formula, symmetry, functional, result
Ti6PtSn2, P-62m, DFT (PBEsol), elastic constant C33 156.4 GPa; elastic constant C44 80.66 GPa; Poisson's ratio (Hill average) 0.313; longitudinal speed of sound in a polycrystal 5.245 km/s; transverse speed of sound in a polycrystal 2.736 km/s; elastic Debye temperature 349.9 K
BeAg₂SnTe₄, I4̄2m, DFT (PBEsol), elastic constant C33 66.64 GPa; elastic constant C44 22.51 GPa; Poisson's ratio (Hill average) 0.353; longitudinal speed of sound in a polycrystal 3.408 km/s; transverse speed of sound in a polycrystal 1.623 km/s; elastic Debye temperature 176.1 K
GeHf₂Te₃, P3̄m1, DFT (PBEsol), elastic constant C33 87.19 GPa; elastic constant C44 11.03 GPa; Poisson's ratio (Hill average) 0.324; longitudinal speed of sound in a polycrystal 2.993 km/s; transverse speed of sound in a polycrystal 1.527 km/s; elastic Debye temperature 175.8 K
Th₂As₂Se, P3̄m1, DFT (r2SCAN), elastic constant C33 77.24 GPa; elastic constant C44 46.66 GPa; Poisson's ratio (Hill average) 0.386; longitudinal speed of sound in a polycrystal 3.543 km/s; transverse speed of sound in a polycrystal 1.528 km/s; elastic Debye temperature 170.0 K
Y₃AuAl₃Ge₂, P6̄2m, DFT (PBEsol), elastic constant C33 175.3 GPa; elastic constant C44 74.21 GPa; Poisson's ratio (Hill average) 0.277; longitudinal speed of sound in a polycrystal 4.902 km/s; transverse speed of sound in a polycrystal 2.724 km/s; elastic Debye temperature 334.0 K
Zr₂VC₃, P3̄m1, DFT (PBEsol), "elastic constant C33 482.5 GPa; elastic constant C44 195.1 GPa; Drude plasma energy (mean over directions) 3.705 eV; Drude plasma energy (in the basal plane) 3.474 eV; Drude plasma energy (along c) 4.130 eV; resistivity times mean free path, ρλ (mean over directions) 13.73 10⁻¹⁶ Ω m²"
LaAuSi, P6₃mc, DFT (PBEsol), "elastic constant C33 97.85 GPa; elastic constant C44 44.96 GPa; Drude plasma energy (mean over directions) 2.350 eV; Drude plasma energy (in the basal plane) 2.716 eV; Drude plasma energy (along c) 1.347 eV; resistivity times mean free path, ρλ (mean over directions) 37.29 10⁻¹⁶ Ω m²"
ScTiNi₄Al₂, P4/mmm, DFT (PBEsol), elastic constant C33 217.3 GPa; elastic constant C44 89.12 GPa; Poisson's ratio (Hill average) 0.310; longitudinal speed of sound in a polycrystal 6.415 km/s; transverse speed of sound in a polycrystal 3.368 km/s; elastic Debye temperature 478.4 K
Hf₃TiSe₅Te₃, P3m1, rVV10, elastic constant C33 43.39 GPa; elastic constant C44 11.74 GPa; Poisson's ratio (Hill average) 0.239
Hf₂ZrVN₄, P3m1, DFT (PBEsol), elastic constant C33 555.5 GPa; elastic constant C44 105.1 GPa; Poisson's ratio (Hill average) 0.280; longitudinal speed of sound in a polycrystal 6.621 km/s; transverse speed of sound in a polycrystal 3.658 km/s; elastic Debye temperature 549.5 K
CaScCu2Al2, P-3m1, hybrid DFT (HSE06), elastic constant C33 92.88 GPa; elastic constant C44 29.50 GPa; Poisson's ratio (Hill average) 0.222; longitudinal speed of sound in a polycrystal 5.592 km/s; transverse speed of sound in a polycrystal 3.344 km/s; elastic Debye temperature 408.7 K
ScMoSnN, P3̄m1, DFT (PBEsol), elastic constant C33 256.7 GPa; elastic constant C44 81.87 GPa; Poisson's ratio (Hill average) 0.311; longitudinal speed of sound in a polycrystal 5.681 km/s; transverse speed of sound in a polycrystal 2.975 km/s; elastic Debye temperature 397.6 K
CsRb₂YI₆, R3, DFT (PBEsol), elastic constant C33 8.63 GPa; elastic constant C44 3.91 GPa; Poisson's ratio (Hill average) 0.369; longitudinal speed of sound in a polycrystal 1.861 km/s; transverse speed of sound in a polycrystal 0.849 km/s; elastic Debye temperature 76.37 K
CsAcTeSe, R3m, DFT (PBEsol), elastic constant C33 46.97 GPa; elastic constant C44 13.86 GPa; Poisson's ratio (Hill average) 0.282; longitudinal speed of sound in a polycrystal 2.843 km/s; transverse speed of sound in a polycrystal 1.567 km/s; elastic Debye temperature 151.0 K
BaCa₂P₂, P3̄m1, DFT (PBEsol), elastic constant C33 54.87 GPa; elastic constant C44 32.93 GPa; Poisson's ratio (Hill average) 0.269; longitudinal speed of sound in a polycrystal 4.872 km/s; transverse speed of sound in a polycrystal 2.739 km/s; elastic Debye temperature 292.5 K
Na2ThCl6, P-31m, HSE06+D3(BJ), elastic constant C33 20.89 GPa; elastic constant C44 4.97 GPa; highest zone-centre vibration of the computed cell 298.1 cm⁻¹; Poisson's ratio (Hill average) 0.285
CsRbTeSe, P3m1, DFT (PBEsol), elastic constant C33 17.83 GPa; elastic constant C44 7.86 GPa; Poisson's ratio (Hill average) 0.280; longitudinal speed of sound in a polycrystal 2.361 km/s; transverse speed of sound in a polycrystal 1.306 km/s; elastic Debye temperature 122.8 K
CaBe2P2, P-3m1, DFT (r2SCAN), elastic constant C33 183.0 GPa; elastic constant C44 56.64 GPa; Poisson's ratio (Hill average) 0.195; longitudinal speed of sound in a polycrystal 8.345 km/s; transverse speed of sound in a polycrystal 5.135 km/s; elastic Debye temperature 668.6 K
Nb4RuAlC2, P-6m2, DFT (PBEsol), elastic constant C33 374.8 GPa; elastic constant C44 101.7 GPa; Poisson's ratio (Hill average) 0.288; longitudinal speed of sound in a polycrystal 6.813 km/s; transverse speed of sound in a polycrystal 3.718 km/s; elastic Debye temperature 513.0 K
Sc2ZnC, P63/mmc, DFT (PBEsol), elastic constant C33 108.8 GPa; elastic constant C44 11.14 GPa; Poisson's ratio (Hill average) 0.352; longitudinal speed of sound in a polycrystal 5.209 km/s; transverse speed of sound in a polycrystal 2.492 km/s; elastic Debye temperature 326.0 K
TaZrMoS₆, P3m1, r²SCAN+D3(BJ), elastic constant C33 48.02 GPa; elastic constant C44 10.73 GPa; Poisson's ratio (Hill average) 0.264
AgCuSn, I4/mmm, DFT (PBEsol), elastic constant C33 164.1 GPa; elastic constant C44 9.85 GPa; Poisson's ratio (Hill average) 0.398; longitudinal speed of sound in a polycrystal 3.580 km/s; transverse speed of sound in a polycrystal 1.475 km/s; elastic Debye temperature 190.2 K
GdHBr2, P63/mmc, r²SCAN+D3(BJ), elastic constant C33 29.74 GPa; elastic constant C44 7.07 GPa; largest spin moment on one atom 6.852 μB; Poisson's ratio (Hill average) 0.239
Pd5Pb, R32, DFT (PBEsol), elastic constant C33 263.5 GPa; elastic constant C44 35.35 GPa; Poisson's ratio (Hill average) 0.380; longitudinal speed of sound in a polycrystal 4.246 km/s; transverse speed of sound in a polycrystal 1.865 km/s; elastic Debye temperature 250.0 K
LaNiRuGe₂, I4̄m2, DFT (PBEsol), "elastic constant C33 156.3 GPa; elastic constant C44 82.23 GPa; Drude plasma energy (mean over directions) 3.927 eV; Drude plasma energy (in the basal plane) 3.199 eV; Drude plasma energy (along c) 5.080 eV; resistivity times mean free path, ρλ (mean over directions) 15.32 10⁻¹⁶ Ω m²"
Na₅PS, P4/mmm, DFT (PBEsol), elastic constant C33 43.20 GPa; elastic constant C44 25.69 GPa; Poisson's ratio (Hill average) 0.223; longitudinal speed of sound in a polycrystal 5.312 km/s; transverse speed of sound in a polycrystal 3.172 km/s; elastic Debye temperature 374.1 K
HgZn₂Te₃, P3m1, DFT (PBEsol), elastic constant C33 85.64 GPa; elastic constant C44 17.33 GPa; Poisson's ratio (Hill average) 0.317; longitudinal speed of sound in a polycrystal 3.324 km/s; transverse speed of sound in a polycrystal 1.721 km/s; elastic Debye temperature 184.6 K
BaPdPO₆, P312, DFT (PBEsol), elastic constant C33 151.1 GPa; elastic constant C44 37.56 GPa; Poisson's ratio (Hill average) 0.322; longitudinal speed of sound in a polycrystal 5.881 km/s; transverse speed of sound in a polycrystal 3.014 km/s; elastic Debye temperature 423.7 K
Ti₃S₂Se₄, P3̄m1, rVV10, elastic constant C33 46.44 GPa; elastic constant C44 13.60 GPa; Poisson's ratio (Hill average) 0.247
Ba4SbSe2Br, I4/mmm, optB88-vdW, elastic constant C33 71.41 GPa; elastic constant C44 12.68 GPa; Poisson's ratio (Hill average) 0.244; longitudinal speed of sound in a polycrystal 3.470 km/s; transverse speed of sound in a polycrystal 2.020 km/s; elastic Debye temperature 195.3 K
Ti2HfNbC4, P4mm, DFT (PBEsol), elastic constant C33 599.9 GPa; elastic constant C44 181.8 GPa; Poisson's ratio (Hill average) 0.203; longitudinal speed of sound in a polycrystal 8.252 km/s; transverse speed of sound in a polycrystal 5.040 km/s; elastic Debye temperature 749.3 K
NaBaLaI₆, P3, DFT (PBEsol), elastic constant C33 32.52 GPa; elastic constant C44 17.24 GPa; Poisson's ratio (Hill average) 0.307; longitudinal speed of sound in a polycrystal 2.745 km/s; transverse speed of sound in a polycrystal 1.449 km/s; elastic Debye temperature 145.1 K